{"compound": "the aqueous half-reaction [MoO2F(OH)(H2O)2] + H⁺ + e⁻ ⇌ [MoOF(OH)2(H2O)2]", "method": "PBE0-D3(BJ)/SMD//B3LYP-D4 with 12 explicit outer waters", "remark": "the method's mean absolute error on like measurements is 0.19 V", "E°_red (vs. SHE) [V]": 0.26}
{"compound": "aqueous half-reaction [MoOF4(OH)]⁻ + H⁺ + e⁻ ⇌ [MoOF4(H2O)]⁻", "method": "ωB97M-V/C-PCM//B3LYP-D4 with no outer waters", "remark": "the same calculation in ωB97M-V/SMD missed its lab check", "E°_red (vs. SHE) [V]": 0.96}
{"compound": "half-reaction [Ir(OH)3(H2O)3]⁺(aq) + e⁻ → [Ir(OH)3(H2O)3](aq)", "method": "r2SCAN-D4/SMD//B3LYP-D4 with no outer waters and a literature proton hydration energy", "remark": "the same calculation in ωB97M-V/SMD missed its lab check; the method's mean absolute error on like measurements is 0.26 V", "E°_red (vs. SHE) [V]": 0.14}
{"compound": "the aqueous half-reaction [Fe(OH)(H2O)5]²⁺ + e⁻ ⇌ [Fe(OH)(H2O)5]⁺", "method": "ωB97M-V/C-PCM//B3LYP-D4 with no outer waters and a literature proton hydration energy", "remark": "the same calculation in ωB97M-V/SMD missed its lab check", "E°_red (vs. SHE) [V]": 1.29}
{"compound": "aqueous half-reaction [VOF2(OH)(H2O)2] + H⁺ + e⁻ ⇌ [VOF2(H2O)3]", "method": "PBE0-D3(BJ)/SMD//B3LYP-D4 with no outer waters", "remark": "the same calculation in ωB97M-V/SMD missed its lab check; the method's mean absolute error on like measurements is 0.38 V", "E°_red (vs. SHE) [V]": 0.98}
{"compound": "aqueous half-reaction [Fe(H2O)6]³⁺ + e⁻ ⇌ [Fe(H2O)6]²⁺", "method": "r2SCAN-D4/SMD//B3LYP-D4 with 12 explicit outer waters", "remark": "the method's mean absolute error on like measurements is 0.30 V", "E°_red (vs. SHE) [V]": 0.36}
{"compound": "the aqueous half-reaction [SnCl2(OH)3(H2O)]⁻ + 2 H⁺ + 2 e⁻ ⇌ [SnCl2(OH)]⁻ + 3 H2O", "method": "r2SCAN-D4/SMD//B3LYP-D4 with no outer waters", "remark": "the same calculation in ωB97M-V/SMD missed its lab check; the method's mean absolute error on like measurements is 0.26 V", "E°_red (vs. SHE) [V]": 0.29}
{"compound": "aqueous half-reaction [Cu(C3H4N2)(H2O)4]²⁺ + e⁻ ⇌ [Cu(C3H4N2)(H2O)2]⁺ + 2 H2O", "system": "ligand, in any protonation state: imidazole", "method": "ωB97M-V/SMD//B3LYP-D4 with no outer waters and a literature proton hydration energy", "remark": "this method missed its lab check; the method's mean absolute error on like measurements is 0.49 V", "E°_red (vs. SHE) [V]": 0.83}